the reaction 1/2 [Cu(Me-amd)]2(g) + Al(CH3)3(g) → Cu(s) + Al(Me-amd)(CH3)2(g) + CH3(g), Me-amd: N,N'-dimethylacetamidinate
functional: r2SCAN+rVV10//rev-vdW-DF2
remark: this method missed its lab check, putting depositions too far uphill
electronic reaction energy ΔEr: -0.60 eV
ΔrG at 200 °C, pi = 1 bar for every gas: -1.05 eV
ΔrG at 300 °C, pi = 1 bar for every gas: -1.13 eV
ΔrG at 400 °C, pi = 1 bar for every gas: -1.21 eV

reaction 1/2 [ScCl3]2(g) + 5/6 Si3H8(g) → ScSi(s) + 3/2 SiCl2(g) + 10/3 H2(g)
functional: RPBE//rev-vdW-DF2
remark: this method missed its lab check, putting depositions too far uphill
electronic reaction energy ΔEr: 3.27 eV
ΔrG at 200 °C, pi = 1 bar for every gas: 1.21 eV
ΔrG at 300 °C, pi = 1 bar for every gas: 0.83 eV
ΔrG at 400 °C, pi = 1 bar for every gas: 0.45 eV

reaction Mo((CH3)3CN)2(N(CH3)2)2(g) + 2 SiH4(g) → MoSi2(s) + (CH3)3CNH2(g) + CH3C(CH2)CH3(g) + 2 CH3NCH2(g) + 9/2 H2(g) + 1/2 N2(g)
functional: RPBE//rev-vdW-DF2
remark: this method missed its lab check, putting depositions too far uphill
electronic reaction energy ΔEr: 0.06 eV
ΔrG at 200 °C, pi = 1 bar for every gas: -4.20 eV
ΔrG at 300 °C, pi = 1 bar for every gas: -4.99 eV
ΔrG at 400 °C, pi = 1 bar for every gas: -5.79 eV

the reaction 2 Ni(PF3)4(g) + 3/2 [Al(N(CH3)2)3]2(g) → Ni2Al3(s) + 8 PF3(g) + 9 CH3NCH2(g) + 9/2 H2(g)
functional: rev-vdW-DF2
remark: this method missed its lab check, putting depositions too far uphill
electronic reaction energy ΔEr: 16.58 eV
ΔrG at 200 °C, pi = 1 bar for every gas: 0.84 eV
ΔrG at 300 °C, pi = 1 bar for every gas: -1.97 eV
ΔrG at 400 °C, pi = 1 bar for every gas: -4.78 eV

reaction 2 Ni(iPr-dad)2(g) + 3/2 SiHCl3(g) → Ni2Si(s) + 2 iPr-dad(g) + 1/2 SiCl4(g) + 2 CH3CHCH2(g) + 2 CH2CCH2(g) + 4 HCN(g) + 7/2 H2(g) + 5/2 HCl(g), iPr-dad: 1,4-diisopropyl-1,4-diazabutadiene
functional: optB88-vdW//rev-vdW-DF2
remark: this method missed its lab check, putting depositions too far uphill
electronic reaction energy ΔEr: 13.36 eV
ΔrG at 200 °C, pi = 1 bar for every gas: 1.64 eV
ΔrG at 300 °C, pi = 1 bar for every gas: -0.46 eV
ΔrG at 400 °C, pi = 1 bar for every gas: -2.55 eV

reaction WOCl4(g) + 3 HCOOH(g) → W(s) + 3 CO2(g) + 4 HCl(g) + H2O(g)
functional: optB88-vdW//rev-vdW-DF2
remark: this method missed its lab check, putting depositions too far uphill
electronic reaction energy ΔEr: 1.61 eV
ΔrG at 200 °C, pi = 1 bar for every gas: -1.17 eV
ΔrG at 300 °C, pi = 1 bar for every gas: -1.67 eV
ΔrG at 400 °C, pi = 1 bar for every gas: -2.18 eV

reaction Ni(EtCp)2(g) + Si2H6(g) → NiSi2(s) + EtCpH(g) + cyclo[C(CHCH3)CHCHCHCH](g) + 3 H2(g), EtCpH: 1-ethylcyclopentadiene
functional: optB88-vdW//rev-vdW-DF2
remark: this method missed its lab check, putting depositions too far uphill
electronic reaction energy ΔEr: -1.00 eV
ΔrG at 200 °C, pi = 1 bar for every gas: -2.84 eV
ΔrG at 300 °C, pi = 1 bar for every gas: -3.18 eV
ΔrG at 400 °C, pi = 1 bar for every gas: -3.53 eV

reaction Ni(Me-amd)2(g) + 3 Al(CH3)3(g) → NiAl(s) + 2 Al(Me-amd)(CH3)2(g) + 5 CH3(g), Me-amd: N,N'-dimethylacetamidinate
functional: optB88-vdW//rev-vdW-DF2
remark: this method missed its lab check, putting depositions too far uphill
electronic reaction energy ΔEr: 3.66 eV
ΔrG at 200 °C, pi = 1 bar for every gas: 1.49 eV
ΔrG at 300 °C, pi = 1 bar for every gas: 1.11 eV
ΔrG at 400 °C, pi = 1 bar for every gas: 0.74 eV

reaction IrCp(CO)2(g) + 1/2 H2(g) → Ir(s) + CpH(g) + 2 CO(g)
functional: optB88-vdW//rev-vdW-DF2
remark: this method missed its lab check, putting depositions too far uphill
electronic reaction energy ΔEr: 1.11 eV
ΔrG at 200 °C, pi = 1 bar for every gas: -0.01 eV
ΔrG at 300 °C, pi = 1 bar for every gas: -0.24 eV
ΔrG at 400 °C, pi = 1 bar for every gas: -0.46 eV

reaction MoCp(CO)2(NO)(g) + 4 O2(g) → Mo(s) + 4 CO2(g) + 3 CO(g) + 5/2 H2(g) + 1/2 N2(g)
functional: r2SCAN+rVV10//rev-vdW-DF2
remark: this method missed its lab check, putting depositions too far uphill
electronic reaction energy ΔEr: -13.81 eV
ΔrG at 200 °C, pi = 1 bar for every gas: -17.44 eV
ΔrG at 300 °C, pi = 1 bar for every gas: -18.08 eV
ΔrG at 400 °C, pi = 1 bar for every gas: -18.73 eV

the reaction 5 Ti(C6H6)2(g) + 6 Si2Cl6(g) → Ti5Si3(s) + 10 C6H6(g) + 9 SiCl4(g)
functional: optB88-vdW//rev-vdW-DF2
remark: this method missed its lab check, putting depositions too far uphill
electronic reaction energy ΔEr: -5.92 eV
ΔrG at 200 °C, pi = 1 bar for every gas: -10.73 eV
ΔrG at 300 °C, pi = 1 bar for every gas: -11.70 eV
ΔrG at 400 °C, pi = 1 bar for every gas: -12.65 eV

the reaction PtF6(g) + 3 N2H4(g) → Pt(s) + 3 NHNH(g) + 6 HF(g)
functional: r2SCAN+rVV10//rev-vdW-DF2
remark: this method missed its lab check, putting depositions too far uphill
electronic reaction energy ΔEr: -4.19 eV
ΔrG at 200 °C, pi = 1 bar for every gas: -8.01 eV
ΔrG at 300 °C, pi = 1 bar for every gas: -8.71 eV
ΔrG at 400 °C, pi = 1 bar for every gas: -9.41 eV

reaction Ni(EtCp)2(g) + 2 CH3OH(g) → Ni(s) + 2 HCHO(g) + 7 C2H2(g) + 4 H2(g)
functional: RPBE//rev-vdW-DF2
remark: this method missed its lab check, putting depositions too far uphill
electronic reaction energy ΔEr: 16.91 eV
ΔrG at 200 °C, pi = 1 bar for every gas: 8.19 eV
ΔrG at 300 °C, pi = 1 bar for every gas: 6.71 eV
ΔrG at 400 °C, pi = 1 bar for every gas: 5.22 eV

reaction Zr(CH3)2Cp2(g) + 2 SiH3CH3(g) → ZrSi2(s) + CpH(g) + 9/2 C2H4(g) + 2 H2(g)
functional: optB88-vdW//rev-vdW-DF2
remark: this method missed its lab check, putting depositions too far uphill
electronic reaction energy ΔEr: 3.07 eV
ΔrG at 200 °C, pi = 1 bar for every gas: 0.10 eV
ΔrG at 300 °C, pi = 1 bar for every gas: -0.50 eV
ΔrG at 400 °C, pi = 1 bar for every gas: -1.09 eV

reaction Ru(hfac)2(CO)2(g) + 18 H2O(g) → Ru(s) + 12 CO2(g) + 13 H2(g) + 12 HF(g), hfac: hexafluoroacetylacetonate
functional: optB88-vdW//rev-vdW-DF2
remark: this method missed its lab check, putting depositions too far uphill
electronic reaction energy ΔEr: 0.28 eV
ΔrG at 200 °C, pi = 1 bar for every gas: -13.59 eV
ΔrG at 300 °C, pi = 1 bar for every gas: -15.88 eV
ΔrG at 400 °C, pi = 1 bar for every gas: -18.22 eV

reaction TiF4(g) + 37/12 SiH3CH3(g) → TiSi2(s) + 1/3 SiF3CH3(g) + 3/4 SiF4(g) + 13/4 H2(g) + 11/4 CH4(g)
functional: RPBE//rev-vdW-DF2
remark: this method missed its lab check, putting depositions too far uphill
electronic reaction energy ΔEr: -1.47 eV
ΔrG at 200 °C, pi = 1 bar for every gas: -2.61 eV
ΔrG at 300 °C, pi = 1 bar for every gas: -2.86 eV
ΔrG at 400 °C, pi = 1 bar for every gas: -3.11 eV

reaction 2 Co(s) + B2H6(g) → 2 CoB(s) + 3 H2(g)
functional: RPBE//rev-vdW-DF2
remark: not checked against measurements
electronic reaction energy ΔEr: -1.19 eV
ΔrG at 200 °C, pi = 1 bar for every gas: -2.50 eV
ΔrG at 300 °C, pi = 1 bar for every gas: -2.70 eV
ΔrG at 400 °C, pi = 1 bar for every gas: -2.91 eV

reaction 5 MoO2Br2(g) + 8 SiHCl3(g) + 18 H2(g) → Mo5Si3(s) + 5 SiBr2(g) + 24 HCl(g) + 10 H2O(g)
functional: optB88-vdW//rev-vdW-DF2
remark: this method missed its lab check, putting depositions too far uphill
electronic reaction energy ΔEr: 20.49 eV
ΔrG at 200 °C, pi = 1 bar for every gas: 15.47 eV
ΔrG at 300 °C, pi = 1 bar for every gas: 14.11 eV
ΔrG at 400 °C, pi = 1 bar for every gas: 12.79 eV

gas-to-solid reaction forming one Al3Ta(s) from TaI5(g) and 3 Al(CH3)3(g), with 2 C2H6(g) and 5 CH3I(g) as by-products
functional: r2SCAN+rVV10//rev-vdW-DF2
remark: this method missed its lab check, putting depositions too far uphill
electronic reaction energy ΔEr: 0.82 eV
ΔrG at 200 °C, pi = 1 bar for every gas: 0.05 eV
ΔrG at 300 °C, pi = 1 bar for every gas: -0.14 eV
ΔrG at 400 °C, pi = 1 bar for every gas: -0.32 eV

the reaction 21/5 Ti5Si3(s) + SiH3CH3(g) → 17/5 Ti5Si4(s) + 3 TiH2(s) + TiC(s)
functional: r2SCAN+rVV10//rev-vdW-DF2
remark: not checked against measurements
electronic reaction energy ΔEr: -4.53 eV
ΔrG at 200 °C, pi = 1 bar for every gas: -3.40 eV
ΔrG at 300 °C, pi = 1 bar for every gas: -3.13 eV
ΔrG at 400 °C, pi = 1 bar for every gas: -2.86 eV

reaction Cu(acac)2(g) + 3/2 [AlI3]2(g) + 5/2 H2(g) → CuAl(s) + 2 Al(acac)I2(g) + 5 HI(g), acac: acetylacetonate
functional: optB88-vdW//rev-vdW-DF2
remark: this method missed its lab check, putting depositions too far uphill
electronic reaction energy ΔEr: 0.48 eV
ΔrG at 200 °C, pi = 1 bar for every gas: -1.06 eV
ΔrG at 300 °C, pi = 1 bar for every gas: -1.34 eV
ΔrG at 400 °C, pi = 1 bar for every gas: -1.62 eV

reaction 7/3 Al(C2H5)3(g) + RuCl4(g) → RuAl(s) + 4/3 AlCl3(g) + 7 C2H4(g) + 7/2 H2(g)
functional: RPBE//rev-vdW-DF2
remark: this method missed its lab check, putting depositions too far uphill
electronic reaction energy ΔEr: -1.44 eV
ΔrG at 200 °C, pi = 1 bar for every gas: -7.54 eV
ΔrG at 300 °C, pi = 1 bar for every gas: -8.60 eV
ΔrG at 400 °C, pi = 1 bar for every gas: -9.65 eV

reaction Ni(CO)4(g) → Ni(s) + 2 C(s) + 2 CO2(g)
functional: rev-vdW-DF2
remark: this method missed its lab check, putting depositions too far uphill
electronic reaction energy ΔEr: -2.22 eV
ΔrG at 200 °C, pi = 1 bar for every gas: -2.36 eV
ΔrG at 300 °C, pi = 1 bar for every gas: -2.40 eV
ΔrG at 400 °C, pi = 1 bar for every gas: -2.44 eV

reaction MoF5(g) + H2(g) + NH3(g) → MoN(s) + 5 HF(g)
functional: optB88-vdW//rev-vdW-DF2
remark: this method missed its lab check, putting depositions too far uphill
electronic reaction energy ΔEr: 0.66 eV
ΔrG at 200 °C, pi = 1 bar for every gas: -0.40 eV
ΔrG at 300 °C, pi = 1 bar for every gas: -0.62 eV
ΔrG at 400 °C, pi = 1 bar for every gas: -0.85 eV